{"formula": "reaction Cu(P(CH3)3)(acac)* → Cu(CH3C(O)CHC(CH2)O)(P(CH3)3)* + H* on Al-terminated θ-CuAl2(001) precovered with 15.9 Al per nm²", "case": "1.83 nm² cell, acac: acetylacetonate", "xc": "rev-vdW-DF2", "remark": "the surface itself rearranges", "r(C···H) of the scissile bond in the transition structure [Å]": 1.61, "magnitude of the imaginary vibrational wavenumber at the saddle point, slab kept rigid [cm^-1]": 882, "net atomic Bader charges summed over the adsorbate in the transition state [e]": -2.38, "zero-point energy correction to the forward activation energy [eV]": -0.15}
{"formula": "gas-phase reaction Ru(cymene) + C6H5OH → RuH(OC6H5)(cymene)", "case": "second reactant: a molecular model of a phenolic hydroxyl; surface modeled: an oxidised carbon mask, or a resist; cymene: p-cymene", "xc": "PBE0-D3(BJ)//ωB97X-D3(BJ) (ωB97X-V for some structures)", "remark": "not checked against measurements; another of the model's groups binds in the highest saddle, which may lie too low", "activation enthalpy at 298 K relative to the separated reactants on the singlet surface [kJ/mol]": -68.7}
{"formula": "amorphous In2O3", "case": "O atom (bonded to 3 In; 3.02 Å from the defect) at interstitial H (charge -1; as a hydroxyl; nearest metals In at 2.3 Å, In at 2.7 Å, In at 2.7 Å, In at 2.8 Å and In at 3.1 Å)", "xc": "LAK on r²SCAN geometries", "remark": "such values missed their lab check; a learned potential made the glass; it may ionize in a larger cell; metals trap two of the electrons, and in HSE06 such forms are almost never as stable as charge +1; includes a lasting rearrangement of the glass", "C_Q (e²qQ/h) of ¹⁷O [MHz]": 4.30}
{"formula": "C-type Sc2O3", "case": "H_i center, net spin 0 μB at charge +1 and 1 μB at charge 0", "xc": "HSE06 hybrid DFT", "remark": "one charge is never the lowest (negative U); the carrier changes its orbital on the way; one vibration describes it poorly; from an extrapolated curve; such barriers missed their lab check, and real ones can be far lower", "classical activation energy for electron capture at charge +1, from the CC diagram [eV]": 0.98, "activation barrier for capture of an electron at charge +1, Marcus model [eV]": 0.92, "Marcus-theory energy barrier to hole capture, initial charge 0 [eV]": 0.07}
{"formula": "Al8SbAs7", "sg": "#216", "case": "Nb_Al center, an ordered alloy, on the 16e site with 4 As neighbours at a mean 2.48 Å", "xc": "r²SCAN with HSE06 band edges", "lowest thermodynamically stable charge state [e]": 0.00}
{"formula": "dissociation of CH3NH* into CH2NH* and H* on the Si-terminated HfSi(210) surface (lattice parameters b < c < a)", "xc": "optB88-vdW//rev-vdW-DF2", "remark": "the same calculation in rev-vdW-DF2 missed its lab check", "E_a from the adsorbed reactant [eV]": 0.91}
{"formula": "cubic perovskite SrTiO3", "case": "Re_Sr center, with the pure elements as reservoirs", "xc": "rev-vdW-DF2 with HSE06 band edges", "remark": "not checked against measurements", "defect formation energy E^f for a mid-gap Fermi level [eV]": 4.31, "preferred defect charge q with the electron chemical potential at mid-gap [e]": 4}
{"formula": "amorphous In-Ga mixed oxide with a molar In-to-Ga ratio of 1:2", "case": "O atom (neighbours Ga at 1.81 Å (which has 4 O), Ga at 1.89 Å (6 O), In at 2.03 Å (5 O); 2.52 Å from the defect) at an O vacancy (charge 0; the missing O was bonded to 2 In and 2 Ga; nearest metals Ga at 1.8 Å, In at 1.8 Å, Ga at 2.2 Å, In at 2.8 Å and Ga at 3.5 Å), 1 eV broadening, energy scale calibrated to ZnO's measured peak", "xc": "LAK with a full core hole on r²SCAN geometries", "remark": "such values missed their lab check; a learned potential made the glass; includes a lasting rearrangement of the glass", "photon energy at which the O K-edge absorption cross section first reaches 0.25 Mb [eV]": 532.03, "center of mass of the O K-edge XAS spectrum between 528 and 548 eV [eV]": 539.17, "photon energy of the 1st of 2 absorption maxima at the oxygen K edge [eV]": 534.4, "O K-edge XAS peak position (peak 2 of 2) [eV]": 538.8}
{"formula": "reaction Ir(C2H4)2(Cp)* → Ir(C2H4)(Cp)* + C2H4* on Ir(111) precovered with 7.4 O per nm²", "case": "1.61 nm² cell", "xc": "harmonic transition-state theory on RPBE//rev-vdW-DF2", "remark": "the barrier may be far too high, as the path may not begin at the reactant's lowest pose; any barrier to entering the layer is left out; DFT didn't follow the whole path; may be too fast, as any rise to the separated fragments isn't counted", "base-10 logarithm of the reaction probability per incident gas molecule at 300 °C, if not blocked by the layer": -21.1}
{"formula": "gas-phase decomplexation of tetrahydrofuran from LaCl3(thf)", "case": "thf: tetrahydrofuran", "xc": "r²SCAN-D4//ωB97X-D3(BJ)", "remark": "not checked against measurements", "bond strength (BDE, 0 K) [eV]": 1.31}
{"formula": "substitutional tin on an niobium site in a-Ni60Nb40", "case": "mean over sites", "xc": "r2SCAN meta-GGA", "remark": "not checked against measurements; a learned potential made the glass; only 1 site gave a value; sites were chosen for an easy hop of the host's atom", "E_bind to an adjacent Nb vacancy (> 0 for attraction) [eV]": -0.05}
{"formula": "antipolar orthorhombic (Pbca) ZrO2", "case": "clamped to the polar phase's (101) plane at 0% biaxial strain, in its own lowest orientation", "xc": "HSE06 on r²SCAN+rVV10 geometries", "remark": "not checked against measurements", "energy above the polar Pca2_1 film [meV per formula unit]": -6.2}
{"formula": "amorphous Ga-Zn oxide (Ga:Zn = 1:1)", "case": "Ga atom (bonded to 4 O; 3.65 Å from the defect) at an O vacancy (charge 0; the missing O was bonded to 2 Ga and 1 Zn; nearest metals Ga at 1.5 Å, Ga at 1.6 Å, Zn at 2.3 Å, Zn at 3.3 Å and Ga at 3.6 Å)", "xc": "r2SCAN meta-GGA", "remark": "such values missed their lab check; a learned potential made the glass", "⁷¹Ga C_Q [MHz]": 15.9, "electric field gradient asymmetry parameter": 0.56}
{"formula": "CF2/a-Al2O3, clean amorphous surface", "case": "coverage 0.90 per nm², reacted: split into CF (on Al and O) and F (on Al), 1 C-F bond opened", "xc": "rev-vdW-DF2//r²SCAN+rVV10", "remark": "not checked against measurements; one small patch, and a learned potential made the glass; other products may be lower", "reactive adsorption energy from the gas (negative if exothermic) [eV]": -3.38}
{"formula": "amorphous In-Ga-Zn oxide (In:Ga:Zn = 4:1:1)", "case": "In atom (with a share of the trapped electrons; neighbours O at 2.05, 2.09, 2.41 and 2.50 Å; nearest metal In at 2.86 Å; 4.44 Å from the defect) at interstitial H (charge -1; as a hydroxyl; nearest metals Zn at 2.4 Å, In at 2.6 Å, In at 2.7 Å, In at 3.0 Å and In at 3.3 Å)", "xc": "HSE06 ΔSCF on r²SCAN geometries", "remark": "not checked against measurements; a learned potential made the glass; metals trap two of the electrons, and in HSE06 such forms are almost never as stable as charge +1; includes a lasting rearrangement of the glass; without the cell's charged background, about 0.2 eV higher per unit of positive charge", "ΔBE(In 3d) relative to the In mean in the defect-free film [eV]": -0.55}
{"formula": "amorphous InGaZnO4", "case": "Ga atom (bonded to 6 O; to 5 O without the defect; 3.49 Å from the defect) at an O vacancy with one H 3.5 Å away (charge -1; as H on metal; the missing O was bonded to 3 In and 1 Zn; the metals nearest to the vacant site are Zn at 1.5 Å, Zn at 1.7 Å, Zn at 1.8 Å, Zn at 2.4 Å and Zn at 3.2 Å)", "xc": "r2SCAN meta-GGA", "remark": "such values missed their lab check; a learned potential made the glass; metals trap two of the electrons, and in HSE06 such forms are almost never as stable as charge +1; includes a lasting rearrangement of the glass", "⁷¹Ga C_Q [MHz]": 14.5, "electric field gradient asymmetry parameter": 0.81}
{"formula": "amorphous phase of In-Ga-Zn-O with 3:2:1 cation stoichiometry", "case": "O atom (bonded to 3 In; 3.19 Å from the defect) at an O vacancy (charge +2; the missing O was bonded to 1 In and 2 Ga; nearest metals Ga at 1.9 Å, Ga at 2.1 Å, In at 2.1 Å, In at 3.3 Å and Ga at 3.5 Å)", "xc": "r2SCAN meta-GGA", "remark": "such values missed their lab check; a learned potential made the glass; includes a lasting rearrangement of the glass", "C_Q (e²qQ/h) of ¹⁷O [MHz]": 4.82, "electric field gradient asymmetry parameter": 0.29}
{"formula": "amorphous In-Zn mixed oxide with a molar In-to-Zn ratio of 1:5", "case": "Zn atom (bonded to 4 O; 3.32 Å from the defect) at an O vacancy (charge +2; the missing O was bonded to 1 In and 3 Zn; nearest metals Zn at 2.2 Å, In at 2.3 Å, Zn at 2.3 Å, Zn at 2.5 Å and Zn at 3.3 Å)", "xc": "r2SCAN meta-GGA", "remark": "such values missed their lab check; a learned potential made the glass", "C_Q(⁶⁷Zn) [MHz]": 19.8, "electric field gradient asymmetry parameter": 0.54}
{"formula": "Al on the Si site near the interface of Si4O5N2 on Si(001)", "case": "1.5 Å into the amorphous Si4O5N2 from interface 2, at a site bonded to 1 N + 3 O, Fermi level at the VBM of Si, against fcc Al and Si", "xc": "HSE06 hybrid DFT", "remark": "one site in one model; a hybrid's energy for a metal is a doubtful reference; not checked against measurements", "E^f (q = -1) [eV]": 0.75}
{"formula": "Hf(NMe2)4 adsorbed on fluorinated rutile SnO2(110), with 4.7 terminal F and 4.7 bridging F per nm²", "case": "coverage 0.78 per nm², intact", "xc": "RPBE-D3//r²SCAN+rVV10", "remark": "not checked against measurements; a lower structure may have been missed; depends on the slab's thickness; at best metastable, as a reacted form is lower in r2SCAN+rVV10", "adsorption energy, defined as E(adsorbate/surface) − E(surface) − E(free adsorbate) [eV]": -3.07}
{"formula": "gas-phase protolysis TiCpCl3 + HBr → TiCpBrCl2 + HCl", "xc": "ωB97X-D3(BJ)", "distance between the newly bonded Ti and Br atoms in the first product [Å]": 2.36, "MBO(Ti–Br) for the new bond in the first product": 1.11, "first product's Hirshfeld charge on titanium [e]": 0.33, "length of the newly formed H–Cl bond in the second product [Å]": 1.28, "MBO(H–Cl) for the new bond in the second product": 0.99}
{"formula": "zincblende InP", "case": "Cd_In-V_P associate, in its lowest form at each charge", "xc": "HSE06 hybrid DFT", "transition level (0/2+) above E_v [eV]": 0.50, "d(E_T − E_V)/dp, +2/0 level [meV/GPa]": -105, "d[E_C − ε(+2/0)]/dP [meV/GPa]": 194}
{"formula": "H-capped Si(110) (one H per top Si) after extra H uptake of 9.6 per nm²", "case": "recoil ejection of SiH3 from the surface, kick along the outward normal to the group SiH3 as a whole, which has 1 Si-Si bond to the surface and whose Si lies 2.44 Å below the highest atom, 1.25 nm² cell at 0 K, one trajectory after a recoil of 8.292 eV", "xc": "r²SCAN molecular dynamics", "potential energy gained by the system at time 7.39 fs [eV]": 0.36, "potential energy gained by the system at time 14.99 fs [eV]": 0.48, "potential energy gained by the system at time 22.61 fs [eV]": 0.14, "potential energy gained by the system at time 29.8 fs [eV]": 0.44, "potential energy gained by the system at time 37.55 fs [eV]": 1.11, "potential energy gained by the system at time 45.65 fs [eV]": 1.53}
{"formula": "gaseous OsO2", "case": "name: osmium dioxide", "xc": "binary-encounter-Bethe (BEB) theory on G0W0 levels//ωB97X-D3(BJ)", "remark": "not checked against measurements", "σ_ion (total, electron impact, 10 eV) [Å²]": 0.00142, "σ_ion (total, electron impact, 12 eV) [Å²]": 0.289, "σ_ion (total, electron impact, 15 eV) [Å²]": 1.09, "σ_ion (total, electron impact, 20 eV) [Å²]": 2.91, "σ_ion (total, electron impact, 30 eV) [Å²]": 5.39, "σ_ion (total, electron impact, 50 eV) [Å²]": 7.57}